Within DFT (r2SCAN), GaTa4C2 (Cmcm) is found to have a reflectivity for light of wavelength 450 nm of 48 %, a reflectivity for light of wavelength 550 nm of 53 %, a reflectivity for light of wavelength 633 nm of 55 % and a reflectivity for light of wavelength 650 nm of 55 %.

LaRuRhB2 (F222) was studied in DFT (r2SCAN), where its elastic constant C11 equals 221 GPa, its elastic constant C12 equals 143 GPa, its elastic constant C13 equals 156 GPa, its elastic constant C22 equals 297 GPa, its elastic constant C23 equals 100 GPa and its elastic constant C33 equals 253 GPa.

Sr2YIrO6 (Fm-3m) was studied in DFT (r2SCAN), where its computed Eg^SOC equals 0.00 eV.

Within DFT (r2SCAN), GaRhPt2 (Fmmm) is found to have an electronic density of states at the Fermi level N(EF) of 0.63 per eV per atom.

Within DFT (r2SCAN), Sn6CoSc2 (Cmmm) is found to have a partial DOS of Sc 3d states at EF per eV and Sc atom of 0.65, a partial DOS of Co 3d states at EF per eV and Co atom of 0.70, a partial DOS of Sn 5s states at EF per eV and Sn atom of 0.038 and a partial DOS of Sn 5p states at EF per eV and Sn atom of 0.25.

Within DFT (r2SCAN), CeCo2GeN (Cmcm) is found to have a total magnetic moment per atom of 0.0 Bohr magnetons per atom.

Al3CuPd2Hf3 (P-62m) was studied in DFT (r2SCAN), where its mean interband ε″ (800–2500 nm) equals 39.

Within DFT (r2SCAN), Li2NpZr2S6 (C2/m) is found to have a D(EF) with spin-orbit interaction of 0.34 per eV per atom.